Calculated properties

Within PBEsol, the band of the antisymmetric C-H stretch of CH3 bonded to N (the higher in wavenumber of 2 such; one mode per cell) at the reacting site after the step O-H* + (O)2Hf(NEtMe)2* → (O)3Hf(NEtMe)* + HNEtMe (earlier: Hf(NEtMe)4 binds at O-H and loses NEtMe as HNEtMe, then the grafted group loses NEtMe as HNEtMe to another O-H) on amorphous SiO₂ surface with 4.1 OH groups per nm² (lateral cell size 1.5 nm²) (remark: such values missed their lab check in r2SCAN+rVV10; one small patch, and a learned potential made the glass; the product may have lower forms) is found to have an ω_harm of 3026 cm^-1.